| Formula | Case | Theory | Remark | Result |
|---|---|---|---|---|
| α-cristobalite SiO2(101) with 4.9 F per nm² | etch step (*O)3SiF + Cl(g) → (*O)2SiClF + *O• (Cl• breaking the Si-O back bond, from the Si side), 1.63 nm² cell | HSE06-D3(BJ)//r²SCAN+rVV10 | this method missed its lab check on barriers; a lower path may exist; semilocal DFT tends to lower or remove radicals' barriers | energy barrier from the adsorbed reactants to the transition state 1.57 eV; energy barrier for the reverse reaction 0.38 eV; overall forward barrier (maximum energy rise between any two states in reaction order) 1.57 eV |
| Cu (111), bare | reaction HfCpCl3 → Hf(C5H5)Cl2* + Cl* (HfCpCl3 = trichloro(cyclopentadienyl)hafnium), 0.88 nm² supercell | rev-vdW-DF2//r²SCAN+rVV10 | r2SCAN+rVV10 missed its lab check on barriers | Ea from the adsorbed state 0.09 eV; ΔE‡ relative to the separated reactants -0.57 eV |
| clean AlAs (110) facet | reaction Ga (adatom) + Al (top layer) → Ga (top layer) + Al (adatom) (an adatom's exchange into the top layer), 1.36 nm² surface cell | r²SCAN+rVV10 | not checked against measurements | activation barrier 1.44 eV; activation energy for the back reaction 0.80 eV |
| bare Mo(110) | reaction EtOH → OEt* + H* (by O-H scission; EtOH = ethanol), 1.12 nm² cell | optB88-vdW//r²SCAN+rVV10 | r2SCAN+rVV10 missed its lab check on barriers | Ea from the adsorbed state 0.26 eV; ΔE‡ relative to the separated reactants -0.69 eV |
| β-Si3N4(0001) with 6.0 NH2 and 6.0 NH per nm² | etch step (*N)2(*NH)SiCl + HF(g) + H2O(g) → (*N)2(*NH)SiF + HCl(g) + H2O(g) (HF replacing Cl, with H2O as the proton's relay), 1.50 nm² cell | rev-vdW-DF2//r²SCAN+rVV10 | r2SCAN+rVV10 missed its lab check on barriers | energy barrier from the adsorbed reactants to the transition state 1.52 eV; saddle-point energy relative to the separated-reactant asymptote 0.43 eV; reverse activation energy relative to the adsorbed products 1.65 eV |
| clean silicon-terminated germanium (001) surface, 2×1 | reaction SiHCl3(g) → SiHCl2* + Cl* (dissociative adsorption; the two halves go to facing atoms of two dimer rows) at whichever two nearby dimer atoms give the lowest path (bare Si and bare Si), 2.56 nm² surface cell | r²SCAN+rVV10 | this method missed its lab check on barriers; a barrierless path may exist | activation barrier from the adsorbed state 0.17 eV; ΔETS with reactants at infinite separation as reference -0.31 eV; activation energy for the back reaction 1.55 eV; max(Ej − Ei) over all states i and later states j of the reaction path 0.17 eV |
| Si(100)-(2×1), with one H on each dimer atom | etch step (*Si)2(*SiH)SiH + HCl(g) → (*Si)2SiHCl + *SiH2 (HCl breaking the Si-Si dimer bond; doped with As; As in place of a subsurface Si, two bonds from the site), 1.18 nm² cell | HSE06-D3(BJ)//r²SCAN+rVV10 | r2SCAN+rVV10 missed its lab check on barriers; a state is metallic, and so sensitive to the k-mesh; for very heavy doping, and the dopant's effect is uncertain by about 0.1 eV; its electronic state is in doubt | energy barrier from the adsorbed reactants to the transition state 1.30 eV; saddle-point energy relative to the separated-reactant asymptote 1.12 eV; energy barrier for the reverse reaction 1.92 eV; overall forward barrier (maximum energy rise between any two states in reaction order) 1.30 eV |
| pristine GaN(101̄0) surface | etch step *GaCl + Cl2(g) → *GaCl-Cl + Cl (on 1 N) (Cl2 splitting its Cl-Cl bond; once the site has reacted with 1 Cl2), 0.99 nm² surface cell | RPBE//r²SCAN+rVV10 | not checked against measurements; a barrierless path may exist; a higher saddle may lie on the way; a lower path may exist; the saddle covers only a later part of the step | activation energy from the initial state 0.56 eV; saddle-point energy relative to the separated reactants -1.33 eV |
| ZrO₂ (amorphous) | reaction Zr-O + H2O → Zr-OH + H-O of one molecule with one Zr-O bond, single typical site: bond length 2.02 Å, Zr under attack with 7 O neighbors, departing O with 3 Zr neighbors and angles to the bond of 107° and 145° | rev-vdW-DF2 on r²SCAN+rVV10 geometries | barely checked against measurements; a learned potential made the glass; other bonds change too; probably about 0.2 eV too low, to judge by coupled cluster on molecules; the search is unsure in glasses with a metal; includes the molecule's move from another atom, where it may react more easily; the attacked bond doesn't fully break | activation energy relative to the molecule's lowest-energy state next to the bond 0.83 eV |
| native oxide of molybdenum, modeled as amorphous MoO₃ with 4.1 OH per nm² | reaction Hf(OiPr)4 → Hf(OiPr)3* + OiPr* (Hf(OiPr)4 = tetraisopropoxohafnium), 1.46 nm² supercell | rev-vdW-DF2//r²SCAN+rVV10 | r2SCAN+rVV10 missed its lab check on barriers; from a constrained structure, not a true saddle; includes a rearrangement of the surface; one patch of a glass that a learned potential made | Ea from the adsorbed state 0.31 eV |
| bare r-TiO₂(110) (r = rutile) | etch step Cl2(g) → Cl (on 1 O) + Cl (on 1 Ti) (Cl2 breaking its Cl-Cl bond), 1.15 nm² surface cell | rev-vdW-DF2//r²SCAN+rVV10 | not checked against measurements; sensitive to the slab's thickness | intrinsic activation energy (relative to the adsorbed reactant) 0.57 eV; saddle-point energy relative to the separated reactants 0.10 eV; energy barrier for the back reaction 0.66 eV; largest cumulative energy rise between any state and a later one on the reaction pathway 0.57 eV |
| phosphosilicate glass with one P to eight Si (modelled as Si32P4O74) | reaction P-O + NH3 → P-NH2 + H-O of one molecule with one P-O bond, at one 1.58 Å bond picked for a low product, with the attacked P bonded to 4 O, and the leaving O to 1 P and 1 Si at an angle of 147° to the bond | r²SCAN on r²SCAN+rVV10 geometries | barely checked against measurements; the glass is a bond-switching model; other bonds change too; probably about 0.2 eV too low, to judge by coupled cluster on molecules; the highest of 2 saddles; the H passes by way of another atom; includes the molecule's move from another atom, where it may react more easily; a higher saddle may lie on the way | activation energy relative to the molecule's lowest-energy state next to the bond 1.63 eV |
| pristine TiN(100) | reaction Mo(cht)(CO)3 → MoC10H8O3* (in which its C bonds to the surface's N; Mo(cht)(CO)3 = tricarbonyl(cycloheptatriene)molybdenum), 1.16 nm² supercell | optB88-vdW//r²SCAN+rVV10 | r2SCAN+rVV10 missed its lab check on barriers; the adsorbed molecule has a nearly broken bond | Ea from the adsorbed state 1.33 eV |
| Ge(100)(2×1)-H, one H atop each dimer atom | etch step (*Ge)2(*GeH)GeH + H2O(g) → (*Ge)(*GeH)GeH(OH) + *GeH (H2O breaking the Ge-Ge back bond), 1.28 nm² surface cell | ωB97M-V//r²SCAN+rVV10 | r2SCAN+rVV10 missed its lab check on barriers | intrinsic activation energy (relative to the adsorbed reactant) 1.87 eV; saddle-point energy relative to the separated reactants 1.61 eV; energy barrier for the back reaction 0.87 eV; largest cumulative energy rise between any state and a later one on the reaction pathway 1.87 eV |
| hydrogen-terminated 4H-SiC(0001) with one Si-H bond per top-layer Si atom | etch step (*C)3SiH + H(g) → (*C)2SiH2 + *C• (H• breaking the Si-C back bond, from the Si side), 0.98 nm² surface cell | RPBE//r²SCAN+rVV10 | r2SCAN+rVV10 missed its lab check on barriers; a lower path may exist; on the hexagonally stacked one of this polytype's two terraces; semilocal DFT tends to lower or remove radicals' barriers | energy barrier from the adsorbed reactants to the transition state 0.49 eV; saddle-point energy relative to the separated-reactant asymptote 0.57 eV; energy barrier for the reverse reaction -0.02 eV; overall forward barrier (maximum energy rise between any two states in reaction order) 0.60 eV |
| clean Si(001)-(2×1) with one As atom in the nearest equivalent top-layer site not bonded to the reaction site | reaction SiH2Cl2(g) → SiHCl2* + H* (dissociative adsorption) at the two atoms of one dimer (bare Si and bare Si), 2.36 nm² surface cell | rev-vdW-DF2//r²SCAN+rVV10 | r2SCAN+rVV10 missed its lab check on barriers | activation barrier from the adsorbed state 0.22 eV; ΔETS with reactants at infinite separation as reference -0.13 eV; activation energy for the back reaction 2.10 eV; max(Ej − Ei) over all states i and later states j of the reaction path 0.22 eV |
| α-AlF₃(011̄2) with a single AlF₃ ad-unit | ligand transfer F* + SiCl2(CH3)2 → Cl* + SiFCl(CH3)2, which hands Cl to the added Al atom (originally bonded to 5 F), 1.92 nm² surface cell | ωB97M-V//r²SCAN+rVV10 | r2SCAN+rVV10 missed its lab check on barriers; the barrier may be largely the molecule's release from another site | intrinsic activation energy (relative to the adsorbed reactant) 1.65 eV; saddle-point energy relative to the separated reactants 0.70 eV; reverse activation energy from the adsorbed products 2.25 eV; overall activation energy with desorption included, taken as the largest climb from any state to a later one 1.65 eV |
| W (110), bare | reaction BuNH2 → C4H10N* + H* (by N-H scission; BuNH2 = butylamine), 1.13 nm² supercell | rev-vdW-DF2//r²SCAN+rVV10 | r2SCAN+rVV10 missed its lab check on barriers | Ea from the adsorbed state 0.90 eV; ΔE‡ relative to the separated reactants -0.70 eV |
| disordered RuO₂/Ru(0001) with 3.8 OH nm⁻², a stand-in for ruthenium's native oxide | reaction AcOH → OAc* + H* (by O-H scission; AcOH = acetic acid), 1.57 nm² supercell | r²SCAN+rVV10 | this method missed its lab check on barriers; a lower path may exist; one patch of a glass that a learned potential made; the saddle may be that of another motion | Ea from the adsorbed state 0.53 eV; ΔE‡ relative to the separated reactants -0.97 eV |
| a-HfO₂ with an OH site density of 6.7 sites/nm² | reaction O-H* + butanal → O-(butanal·H)*, 1.19 nm² supercell | ωB97M-V//r²SCAN+rVV10 | r2SCAN+rVV10 missed its lab check on barriers; one patch of a glass that a learned potential made; other bonds change too | Ea from the adsorbed state 0.90 eV; ΔE‡ relative to the separated reactants -0.38 eV |
| Hf₂Si₂O₅N₂ (amorphous) | reaction Si-N + H2O → Si-OH + H-N of one molecule with one Si-N bond, one representative bond, length 1.69 Å, reacting Si center with 2 O and 2 N neighbors, departing N with 3 Si at 120° and 151° relative to the bond | r²SCAN on r²SCAN+rVV10 geometries | barely checked against measurements; a learned potential made the glass; other bonds change too; probably about 0.2 eV too low, to judge by coupled cluster on molecules; the search is unsure in glasses with a metal; includes the molecule's move from another atom, where it may react more easily; the attacked bond doesn't fully break | activation energy relative to the molecule's lowest-energy state next to the bond 3.04 eV |
| amorphous SiOCN containing 11 atomic percent hydrogen (modeled as Si₄₀O₄₀N₁₈C₁₀H₁₄) | reaction Si-C + H2O → Si-OH + H-C of one molecule with one Si-C bond, for the bond with the lowest-lying transition state identified | r²SCAN on r²SCAN+rVV10 geometries | barely checked against measurements; the glass is a bond-switching model; probably about 0.2 eV too low, to judge by coupled cluster on molecules | activation energy relative to the molecule's lowest-energy state next to the bond 1.08 eV |
| a-Ta₂O₅ with an OH site density of 4.7 sites/nm² | reaction SiMe3(NMe2) → SiMe3* + NMe2* (SiMe3(NMe2) = (dimethylamino)trimethylsilane), 1.27 nm² supercell | ωB97M-V//r²SCAN+rVV10 | r2SCAN+rVV10 missed its lab check on barriers; one patch of a glass that a learned potential made; the slab has a lower form | Ea from the adsorbed state 0.94 eV; ΔE‡ relative to the separated reactants -0.55 eV |
| a-Al₂O₃ with an OH site density of 7.2 sites/nm² | reaction OH* + aniline → NHPh* + H2O, 1.11 nm² supercell | r²SCAN+rVV10 | this method missed its lab check on barriers; one patch of a glass that a learned potential made; the slab has a lower form | Ea from the adsorbed state 1.57 eV; ΔE‡ relative to the separated reactants 0.12 eV |